We ran r2SCAN+rVV10//rev-vdW-DF2 on Mo(CH2CHCH2)4(g) + 12 HCOOH(g) → Mo(s) + 24 CO(g) + 22 H2(g) (remark: this method missed its lab check, putting depositions too far uphill) and found that its electronic reaction energy is 31.81 eV, its reaction free energy with each gas at 1 bar (200 °C) is 4.35 eV, its reaction free energy with each gas at 1 bar (300 °C) is -0.22 eV and its reaction free energy with each gas at 1 bar (400 °C) is -4.81 eV.
When the reaction Ru(acac)3(g) + 3/2 Al(CH3)3(g) → Ru(s) + 3/2 Al(acac)(CH3)2(g) + 15/4 C2H4(g) + 3/2 CO2(g) (acac: acetylacetonate) is calculated with RPBE//rev-vdW-DF2 (remark: this method missed its lab check, putting depositions too far uphill), the electronic reaction energy is -2.32 eV, the reaction free energy with each gas at 1 bar (200 °C) is -5.50 eV, the reaction free energy with each gas at 1 bar (300 °C) is -6.11 eV and the reaction free energy with each gas at 1 bar (400 °C) is -6.72 eV.